Calculated properties

Q: What does r2SCAN give for the rubidium sodium tin oxide RbNa3SnO3 (P-3, #147)?
A: The energy of formation is -1.47 eV per atom.

Q: What does r2SCAN+U give for NiReO3 (P-31c)?
A: The energy of formation is -1.40 eV per atom.

Task: estimate the HSE06 result for BeLi2O12P4 (P-4, #81).
Answer: energy of formation -2.36 eV per atom

Q: What does PBE give for intermetallic Ca2RuAl3 (R-3m, #166) (non-spin-polarized)?
A: The energy of formation is -0.35 eV per atom.

Q: What does r2SCAN give for the cesium barium aluminum fluoride CsBaAlF6 (F-43m, #216)?
A: The energy of formation is -3.81 eV per atom.

Task: estimate the PBE result for BHf2Te (P63/mmc, #194).
Answer: energy of formation -0.76 eV per atom

Task: estimate the r2SCAN+U result for Li5Ni2O8Sb (C2/m, #12).
Answer: energy of formation -1.79 eV per atom

Task: estimate the PBE0 result for the yttrium scandium fluoride YScF6 (Fm-3m, #225).
Answer: energy of formation -4.26 eV per atom